We ran r²SCAN+rVV10 on TiO$_{2}$ anatase (I41/amd film, (001) orientation, biaxial strain of +2%, a ≤ b along the ideal anatase axes) (remark: this method missed its lab check; r2SCAN+rVV10 missed a lab check of how strain shifts anatase's soft mode) and found that its frequency of the soft mode polarized along a is 178 cm^-1, its wavenumber of the soft transverse optical phonon polarised along b is 178 cm^-1, its soft phonon frequency for polarization along c is 358 cm^-1, its soft-mode dielectric strength normalised to the sum over all polar phonons (E ∥ a) is 0.95, its Δε$_{soft}$/ε$_{ion}$ along b is 0.95 and its soft-mode share of the c-axis lattice permittivity is 1.